We ran GGA-PBEsol on MgInAlSe4 (space group I-4) (+1.5% biaxial strain in the (110) plane, other dimensions held) (remark: without LO-TO splitting) and found that its highest-frequency Γ mode without LO–TO splitting is 356 1/cm.
We ran GGA-PBEsol on SrGaInS4 (space group P4/nbm) and found that its Debye temperature (elastic) is 265.3 K.
When As<sub>3</sub>Ga<sub>3</sub>In<sub>2</sub>Sb<sub>2</sub> (space group Imm2) is calculated with MACE-MPA-0 (machine-learned potential), the G<sub>Hill</sub> is 23.23 GPa, the Hill-averaged Young's modulus is 60.28 GPa, the Poisson's ratio (Voigt–Reuss–Hill average) is 0.298, the empirical-model Hv is 3.507 GPa, the longitudinal sound velocity v<sub>l</sub> (polycrystalline) is 3.907 km s⁻¹ and the transverse wave speed c<sub>T</sub> in a polycrystalline solid is 2.097 km s⁻¹.
When PtTi<sub>2</sub> (space group I4/mmm) is calculated with BEEF-vdW, the bulk elastic modulus is 157 GPa.
When ZrHfGe2O8 (space group Immm) (at 5 GPa) is calculated with SCAN0, the theoretical energy gap is 4.53 eV.
When BaMnOS (space group P2<sub>1</sub>/m) (ε<sub>biax</sub> = -1% in the (010) plane) is calculated with AK13, the theoretical energy gap is 3.02 eV.
When GeSiTi<sub>6</sub> (space group P-6m2) is calculated with WC, the density of electronic states g(E) within roughly 0.2 eV on either side of the Fermi level is 0.877 states/eV per atom.
When AsBaSn (space group P2<sub>1</sub>/m) is calculated with HISS (remark: doubtful), the density of electronic states g(E) within roughly 0.2 eV on either side of the Fermi level is 0.321 states/eV per atom.
We ran HSE on AsCaLaTe (space group R3m) and found that its theoretical direct band gap is 1.974 eV.
When PdS<sub>2</sub>Ta (space group P-6m2) is calculated with GGA-PBEsol, the bulk elastic modulus is 129 GPa.
When In<sub>2</sub>O<sub>2</sub>SnTi<sub>5</sub> (space group I4/mmm) is calculated with HISS, the density of electronic states g(E) within roughly 0.4 eV on either side of the Fermi level is 0.508 states/eV per atom and the highest zone-center phonon frequency of the computed cell is 575.2 1/cm.
When Nb<sub>3</sub>Pt<sub>2</sub>Ta<sub>3</sub> (space group Pmm2) is calculated with r²SCAN, the heat of formation is -0.46 eV per atom.
When TlHI2 (space group I4/mcm) is calculated with MACE-MPA-0 (machine-learned potential), the highest zone-center phonon frequency of the computed cell is 754.4 1/cm.
We ran BEEF-vdW on half-Heusler PtSnZr (+3% uniaxial deformation along [001], cell otherwise fixed) and found that its theoretical direct band gap is 1.427 eV.
We ran HISS on Ga4N2PAs (space group I-42m) and found that its lowest zone-centre optic mode frequency (negative when imaginary) is 129.7 1/cm.
When AuIn<sub>2</sub>Ti (space group P4/mmm) is calculated with MS2, the mean atomic volume is 18.7 Å³/atom.
When Au<sub>4</sub>In<sub>4</sub>LaSc<sub>2</sub>Y (space group C2/m) is calculated with r²SCAN, the mean atomic volume is 22.7 Å³/atom.
We ran r²SCAN on H<sub>6</sub>InNaRu (space group P312) and found that its mean atomic volume is 11.2 Å³/atom.
When F<sub>6</sub>Fr<sub>2</sub>Hf (space group P-3m1) is calculated with GGA-PBEsol (remark: doubtful: two programs disagree under PBEsol), the m<sub>h</sub>* (harmonic average over directions) is 4.134 mₑ.
We ran PET-MAD-S 1.6 (machine-learned potential) on Mo<sub>2</sub>Si<sub>6</sub>W (space group C222) and found that its mean atomic volume is 13.3 Å³/atom.
We ran revPBE0 on AlCuInLiS<sub>2</sub>Te<sub>2</sub> (space group P1) and found that its bulk elastic modulus is 43 GPa.
We ran OFR2 on WNi2Al3 (space group P4/mmm) and found that its mean atomic volume is 12.8 Å³/atom.
We ran HSE on CuAl2-type NiTa<sub>2</sub> and found that its theoretical energy gap is 0.00 eV. Experimentally, it has a band gap of 0 eV (C16, a metal, no gap).
We ran vdW-DF3-opt1 on AlGa<sub>4</sub>N<sub>6</sub>Y (space group P3m1) and found that its mean atomic volume is 12.3 Å³/atom.